{"compound": "Br1 F3 Rb1 Sb1", "space_group": "P-1", "system": "(010) surface, thickness t = 6.8 Å", "method": "DFT-PBEsol", "computed lowest direct band-gap energy E_dir [eV]": 3.957}
{"compound": "Al3 As1 Ga1 Sb3", "space_group": "P3m1", "system": "(11-20) surface, thickness t = 6.4 Å", "method": "MACE-MPA-0 (machine-learned potential)", "specific surface energy [J/m^2]": 0.41}
{"compound": "Cu5 Pt1 Sc6", "space_group": "Cmmm", "system": "neutral Pt-on-Cu antisite (site 1 of 3), periodic cell with 36 atoms", "method": "DFT-r2SCAN", "density of states N(E) averaged over approximately E_F ± 0.4 eV [states/eV per atom]": 0.642}
{"compound": "Hf1 Mg1 Pt2 Sb2", "space_group": "I-42d", "system": "(110) surface, thickness t = 11.1 Å", "method": "PET-MAD-S 1.6 (machine-learned potential)", "specific surface energy [J/m^2]": 1.22}
{"compound": "Te2As2S", "space_group": "P-1", "system": "sheet, 1 layer", "method": "mBEEF", "remark": "doubtful: it includes the strain energy of another functional's geometry", "E_form [eV/atom]": -0.01}
{"compound": "Cd1 Se2 Te2 Zn3", "space_group": "P3m1", "system": "(11-20) surface, thickness t = 8.4 Å", "method": "DFT (LDA)", "IP [eV]": 5.60}
{"compound": "Ca2Pt3Cu", "space_group": "R-3m", "system": "neutral Ca-on-Pt antisite, 24-atom cell, from the pure elements", "method": "r2SCAN+SOC", "remark": "doubtful: it includes the strain energy of another functional's geometry", "E_f [eV]": 2.45}
{"compound": "F2 O3 Sr4", "space_group": "C2/m", "system": "(010) surface, thickness t = 3.6 Å", "method": "DFT (LDA)", "IP [eV]": 3.24}
{"compound": "C2 Hf3 N3 Zr2", "space_group": "R3m", "system": "substitutional Ta on the Zr site (next to 6 N), 25% Ta-doped", "method": "DFT-r2SCAN", "density of states N(E) averaged over approximately E_F ± 0.4 eV [states/eV per atom]": 0.249}
{"compound": "As2 K5 Rb1", "space_group": "P3m1", "system": "(11-20) surface, thickness t = 14.4 Å", "method": "DFT-r2SCAN", "IP [eV]": 2.23}
{"compound": "Ag3 Ge4 Pd1 Pt8", "space_group": "Cm", "method": "HISS+SOC", "computed E_g [eV]": 0.00}
{"compound": "Mo1 Se4 W1", "space_group": "P-6m2", "system": "substitutional Nb on the W site, substituted fraction x = 1/4", "method": "r2SCAN+rVV10", "lattice constant a [Å]": 3.335, "length of lattice vector c [Å]": 12.88, "mean dopant–neighbour distance over the 6 closest atoms [Å]": 2.564, "relative change in mean atomic volume [%]": 0.016}
{"compound": "Al1 In1 O6 Sc2", "space_group": "Cm", "method": "DFT-r2SCAN", "computed E_g [eV]": 4.16}
{"compound": "Fe1 Ru2 Sc3 Si3", "space_group": "Amm2", "method": "DFT-PBEsol", "mean Fe–neighbor distance (4 nearest neighbors) [Å]": 2.424}
{"compound": "Cd6 S5 Se1", "space_group": "Cm", "method": "DFT-r2SCAN", "lattice constant a [Å]": 15.46, "b [Å]": 4.197, "length of lattice vector c [Å]": 9.971, "ρ [g/cm3]": 4.859, "average nearest-neighbor distance [Å]": 2.554, "β (conventional cell) [°]": 105.2}
{"compound": "BeHgZnS3", "space_group": "Imm2", "system": "(100) surface, 7.4 Å film", "method": "DFT-HSE06", "IP [eV]": 6.04}